Calculated properties

- ZnMg2O3 in P-3m1, temperature: 300, bands: hse06, carriers: electrons, doping: 19: phonons at Γ and the response to a field (r2SCAN) static permittivity, as AMSET was given it 13.5, polar phonon's effective energy 72 meV
- InSb3Se6 in R3m: phonons at Γ and the response to a field (r2SCAN+rVV10) static permittivity, as AMSET was given it 89.3, polar phonon's effective energy 21 meV